{"compound": "Cl on O's site in amorphous In-Ga-Zn oxide (In:Ga:Zn = 2:3:1)", "system": "at an O site originally bonded to Ga at 1.94 Å, Ga at 2.06 Å, In at 2.23 Å, In at 2.37 Å", "method": "HISS", "remark": "a learned potential made the glass; not checked against measurements; one site in one model; includes a lasting rearrangement of the glass", "charge-state transition level (−/+) under the CBM [eV]": 0.27}
{"compound": "O interstitial in amorphous InGaZnO4 (cooling rate 270 K/ps)", "system": "at a site where it rests at charge 0 as a peroxide ion, with O bonded to Zn at 2.02 Å, Ga at 2.06 Å, and O bonded to Ga at 1.98 Å, Zn at 2.03 Å", "method": "HSE06 (relaxed in HSE06)", "remark": "a learned potential made the glass; not checked against measurements, and a related check on crystals missed; the RPA puts such levels lower in energy; one site in one model; includes a lasting rearrangement of the glass", "charge-state transition level (2−/0) under the CBM [eV]": 1.25}
{"compound": "one H trapped in an O vacancy in amorphous Ga2O3", "system": "averaged over sites", "method": "DFT (r2SCAN)", "remark": "a learned potential made the glass; not checked against measurements; the RPA puts such levels lower in energy", "charge-state transition level (−/+) under the CBM [eV]": -0.31, "(+1/-1) charge transition level below the conduction band minimum, after any downhill hop in each charge state [eV]": -0.36}
{"compound": "substitutional fluorine impurity (F_O) in amorphous In-Ga-Zn-O of composition In:Ga:Zn = 1:3:2", "system": "on the oxygen site formerly bound to gallium at 1.79 Å, zinc at 1.94 and 2.10 Å and indium at 2.41 Å", "method": "HISS", "remark": "a learned potential made the glass; not checked against measurements; one site in one model; the ion has left its site, so it's more like an interstitial near a neutral vacancy", "charge-state transition level (−/+) under the CBM [eV]": -0.06}
{"compound": "O interstitial in amorphous In-Ga-Zn-O (In:Ga:Zn = 1:3:6)", "system": "at a site where it rests at charge 0 as a peroxide ion, with O bonded to Zn at 1.97 Å, In at 2.19 Å, and O bonded to Ga at 1.86 Å, Zn at 2.13 Å, Zn at 2.23 Å", "method": "DD-PBE0", "remark": "a learned potential made the glass; not checked against measurements, and a related check on crystals missed; one site in one model", "charge-state transition level (2−/0) under the CBM [eV]": 1.71, "charge-state transition level (2−/0) referenced to the VBM [eV]": 1.99}
{"compound": "V_O in amorphous In-Ga-O (In:Ga = 1:1 at. ratio)", "system": "simulation cell of 180 atoms, sample ID 5", "method": "hybrid DFT (HSE06)", "remark": "a learned potential made the glass; not checked against measurements; the RPA puts such levels lower in energy", "+2/0 transition level depth below the conduction band edge, from the global-minimum site of each charge state [eV]": -0.22}
{"compound": "H at an interstitial site in amorphous In-Ga oxide (In:Ga = 3:1 at. ratio)", "system": "sample-averaged", "method": "HSE06 (relaxed in HSE06)", "remark": "a learned potential made the glass; not checked against measurements; the RPA puts such levels lower in energy", "position of the (+1/-1) defect level below the bottom of the conduction band (energetically most favourable site for each charge, hydride centres only at -1) [eV]": -1.15}
{"compound": "N on O's site in amorphous In-Ga-Zn oxide (In:Ga:Zn = 2:1:1)", "system": "at an O site originally bonded to Ga at 1.83 Å, Ga at 1.88 Å, In at 2.12 Å", "method": "DFT (r2SCAN)", "remark": "a learned potential made the glass; not checked against measurements, and a related check on crystals missed; a single hole may be bound too weakly; one site in one model", "charge-state transition level (0/+) under the CBM [eV]": 0.46, "charge-state transition level (−/0) under the CBM [eV]": 0.53, "charge-state transition level (0/+) referenced to the VBM [eV]": 0.78, "charge-state transition level (−/0) referenced to the VBM [eV]": 0.72}
{"compound": "substitutional nitrogen impurity (N_O) in amorphous In-Ga-Zn-O of composition In:Ga:Zn = 2:1:2", "system": "threefold O site in the pristine host, with Zn at 1.98 Å and In at 2.08 and 2.09 Å", "method": "hybrid DFT (HSE06)", "remark": "a learned potential made the glass; not checked against measurements, and a related check on crystals missed; a single hole may be bound too weakly; one site in one model", "charge-state transition level (0/+) under the CBM [eV]": 0.90, "charge-state transition level (−/0) under the CBM [eV]": 0.53, "charge-state transition level (0/+) referenced to the VBM [eV]": 1.34, "charge-state transition level (−/0) referenced to the VBM [eV]": 1.71}